DFT results

[PBE+D3(BJ)] ordered W0.75Mo0.25S2 (P-6m2), under biaxial strain of +2.25% in the (0001) plane, other dimensions fixed: mean nearest-neighbor separation = 2.421 Å, d_min(Mo–first shell) = 2.417 Å, longest Mo–X distance (X = first-shell neighbor) = 2.417 Å
[DFT-PBE] aluminum nitride (AlN), ultrathin sheet, ε_biax = -0.8% in plane: mean nearest-neighbor separation = 1.796 Å, geometric thickness (center to center of the outermost atoms) = 0.000 Å, d_min(Al–first shell) = 1.796 Å, longest Al–X distance (X = first-shell neighbor) = 1.796 Å